Calculated properties

Li2CoNiO4 (C2/m)
functional: GGA-PBEsol
min. NN distance for Ni: 1.926 Å

LiNiO2 (C2/m)
functional: GGA-PBE
min. NN distance for Ni: 1.908 Å